Computed values

We ran PBEsol on HSE06 geometries on Fe on Si's site in α-quartz SiO2 (space group P3221) (charge 0, spin 2, about C2 symmetry, nucleus: O with 2 Si at 1.61 Å, 3.97 Å from the atom with the most spin, mean of 2 alike) and found that its isotropic ¹⁷O hyperfine coupling a is -0.77 MHz, its axial ¹⁷O hyperfine coupling b (A∥ = a + 2b) is -0.31 MHz, its quadrupole coupling eQVzz/h of ¹⁷O is -5.07 MHz and its net spin on the atom (in its Voronoi cell) is 0.004 electrons.
We ran PBEsol on HSE06 geometries on a complex of La substituting for Hf and H in an interstitial position (La_{Hf}–H_{i}) in monoclinic HfO2 (charge +1, spin 1/2, about C1 symmetry, nucleus: O with 1 O at 2.09 Å and 4 Hf at 2.20 to 2.47 Å, 2.09 Å from the atom with the most spin) and found that its isotropic ¹⁷O hyperfine coupling a is -52.8 MHz, its axial ¹⁷O hyperfine coupling b (A∥ = a + 2b) is -61.6 MHz, its quadrupole coupling eQVzz/h of ¹⁷O is -5.64 MHz and its net spin on the atom (in its Voronoi cell) is 0.392 electrons.
We ran r2SCAN on HSE06 geometries on Zn on In's site in bixbyite In2O3 (space group Ia-3) (charge +1, spin 1, on the In site with 6 O at a mean 2.19 Å, about C2 symmetry, nucleus: O with 3 In at 2.16 to 2.27 Å, with the most spin, mean of 2 alike) (remark: a lower, rearranged state exists; in a test radical the isotropic part was over 25% off the all-electron value) and found that its isotropic ¹⁷O hyperfine coupling a is -41.7 MHz and its axial ¹⁷O hyperfine coupling b (A∥ = a + 2b) is -51.6 MHz.
When a complex of F substituting for O and an O vacancy (F_{O}–V_{O}) in corundum (Al2O3) (charge 0, spin 1/2, about C1 symmetry, nucleus: O with 4 Al at 1.85 to 2.01 Å, 3.06 Å from the atom with the most spin) is calculated with DD-PBE0 on HSE06 geometries, the isotropic ¹⁷O hyperfine coupling a is -38.8 MHz, the axial ¹⁷O hyperfine coupling b (A∥ = a + 2b) is -5.23 MHz, the quadrupole coupling eQVzz/h of ¹⁷O is 2.56 MHz and the net spin on the atom (in its Voronoi cell) is 0.042 electrons.